Crystal, Space group, Case, Method, Remark, Result, expt.
La2PdGa10, I4/mmm, "(101) face, 12.9 Å slab", r²SCAN, -, mean nearest-neighbour distance 2.651 Å; separation of the film's two opposite outermost atomic planes 12.43 Å; minimum atomic pair distance r_min 2.456 Å, -
RhCu2, P-3m1, "Co substituting for Rh, 1 in 9", PBEsol+SOC, -, DOS near EF (about ±0.4 eV) 0.778 states/eV per atom; total spin moment ms of the cell 2.658 μB; maximum atom-resolved spin moment 1.552 μB; maximum absolute m_orb over all atomic sites 0.067 μB, -
TiRh7, Fm-3m, "substitutional Mg impurity at the Ti site, 1 out of 4", r2SCAN+SOC, doubtful, substitution energy 1.28 eV, -
ordered Na2Al0.5Ga0.5F5, C2/m, -, AK13, -, conduction-band effective mass 1.52 m₀, -
Ge3Se4, C2/m, "(110) surface, 7.1 Å film", PBEsol, -, vacuum work function 5.00 eV, -
Ti2W2N3, I4/mmm, "neutral W-site vacancy, 35-atom cell, chemical potentials of the pure elements", SevenNet-l3i5 (machine-learned potential), -, defect formation energy -0.17 eV, -
Ga4AlAsSb4, Cm, "neutral Sb-on-Ga antisite (site 2 of 4), 30-atom cell, from the pure elements", LAK, doubtful: it includes the strain energy of another functional's geometry, defect formation energy 2.57 eV, -
NbMoPt2Al4, Pmm2, -, r²SCAN, -, cell parameter a 3.588 Å; length of lattice vector b 4.013 Å; lattice parameter c 8.549 Å, -
Cr4AlTe8, F-43m, "neutral Cr-site vacancy, periodic cell with 26 atoms", PBEsol, -, DOS near EF (about ±0.4 eV) 0.419 states/eV per atom; spin polarization ratio near the Fermi energy 37.83 %; total spin moment ms of the cell 16.88 μB; maximum atom-resolved spin moment 2.869 μB, -
Ru2Co2NiAl5, -, "(11-20)-oriented film, ≈8-Å-thick layer with the outermost Al substituted by Si, indices in the ordered crystal's lattice basis", HISS, doubtful, vacuum work function 4.91 eV, -
Sr2Ag2Ge, C2/c, -, HSE12s, -, DOS near EF (about ±0.2 eV) 0.145 states/eV per atom, -
Sb2AsS2, C2/m, -, r2SCAN+D3(BJ), -, cell parameter a 10.85 Å; length of lattice vector b 3.944 Å; lattice parameter c 12.50 Å; density 5.217 g cm⁻³; mean nearest-neighbour distance 2.462 Å; cell angle beta (conventional cell) 114.5 degrees, "density 5.21 g/cm³ (pääkkönenite, X-ray density)"